First-principles data

| Formula | Space group | System | Functional | Remark | Result |
|---|---|---|---|---|---|
| MoSi2 | I4/mmm | C11b structure, in tension along [101], other stresses relaxed | r2SCAN | - | lowest normal-mode frequency of a small supercell at tensile strain ε = 7.5% (centre-of-mass translations omitted, negative for an unstable mode) 3.86 THz; lowest normal-mode frequency of a small supercell at tensile strain ε = 10% (centre-of-mass translations omitted, negative for an unstable mode) 2.45 THz |
| Ru-Al compound RuAl | Pm-3m, cubic | under a constant hydrostatic pressure of 4 GPa, in shear on (110) along [001], other stresses relaxed, stress and strain counted from the hydrostatic state | r2SCAN | run without spin, though a magnetic state lies lower at the highest stress; past the first instability in r2SCAN | lowest phonon frequency at 21% shear strain (small-supercell wavevectors, translational modes excluded, negative if imaginary) -2.29 THz |
| CoSi2 (cobalt silicide) | Fm-3m, cubic | fluorite-type structure, under a constant hydrostatic tension of 2 GPa, in tension along [100], other stresses relaxed, stress and strain counted from the hydrostatic state | r2SCAN | run without spin, though a magnetic state lies lower at the highest stress | lowest normal-mode frequency of a small supercell at tensile strain ε = 12.5% (centre-of-mass translations omitted, negative for an unstable mode) 1.43 THz |
| GaN | P63mc | wurtzite structure, under a constant hydrostatic tension of 2 GPa, in shear on (0001) along [1-100], other stresses relaxed, stress and strain counted from the hydrostatic state | r2SCAN | - | lowest phonon frequency at 31.5% shear strain (small-supercell wavevectors, translational modes excluded, negative if imaginary) 1.32 THz |
| Ir | Fm-3m, cubic | under a constant hydrostatic tension of 2 GPa, in tension along [100], other stresses relaxed, stress and strain counted from the hydrostatic state | r2SCAN | - | lowest normal-mode frequency of a small supercell at tensile strain ε = 10% (centre-of-mass translations omitted, negative for an unstable mode) 1.25 THz |
| HfN (hafnium nitride) | Fm-3m, cubic | in tension along [100], other stresses relaxed | r2SCAN | past the first instability in r2SCAN | lowest normal-mode frequency of a small supercell at tensile strain ε = 8.8% (centre-of-mass translations omitted, negative for an unstable mode) -1.12 THz |
| Cu | Fm-3m, cubic | in compression along [110], other stresses relaxed | r2SCAN | - | minimum phonon frequency over q-points commensurate with a small supercell at a compressive strain of 4% (excluding acoustic modes at Γ, imaginary given as negative) 3.10 THz; minimum phonon frequency over q-points commensurate with a small supercell at a compressive strain of 6% (excluding acoustic modes at Γ, imaginary given as negative) 2.77 THz |